Compound  Symmetry  Method  Result
CsBaSb4  Pm  PET-OMat-S (machine-learned potential)  arithmetic mean of the Voigt and Reuss shear moduli 9.78 GPa; Young's modulus (Voigt–Reuss–Hill average) 24.94 GPa; VRH Poisson's ratio 0.275; polycrystalline longitudinal sound velocity 2.496 km s⁻¹; shear sound speed (polycrystalline) 1.391 km s⁻¹; Debye temperature (elastic) 133.2 K
Sn3Ge3N8  P-6  PET-OMAD-S+D3(BJ) (machine-learned potential)  arithmetic mean of the Voigt and Reuss shear moduli 56.06 GPa; Young's modulus (Voigt–Reuss–Hill average) 141.3 GPa; elastic stiffness constant C11 160.6 GPa; elastic stiffness constant C12 73.47 GPa; elastic stiffness constant C13 37.54 GPa; elastic stiffness constant C33 277.9 GPa